crystal & case & functional & remark & segregation energy ΔE$_{seg}$ from a bulk Ru substitutional site (negative if bound) [eV] \\
\hline
hcp Ru (10$\bar{1}$2)[1$\bar{2}$10] symmetric tilt grain boundary containing Pt & replacing the least crowded ruthenium atom, one solute atom for every 0.69 nm² & r²SCAN & this method missed its lab check & -0.18 \\